Simulation summary

DFT (r2SCAN) predicts that K4Sc3US8 (R-3m) has a nearest-neighbour Sc–S distance of 2.64 angstrom, a nearest-neighbour U–S distance of 2.76 angstrom and a nearest-neighbour K–S distance of 3.08 angstrom.